Simulation summary

(11-20)-oriented trigonal CdZn2SSe2 surface [No. 156], 8.1 Å thin film by DFT (PBEsol) -> E_vac − E_CBM 4.0 eV
(110)-oriented tetragonal BeZnO2 surface [No. 122], 9.1 Å thin film by DFT (PBE) -> E_vac − E_CBM 3.7 eV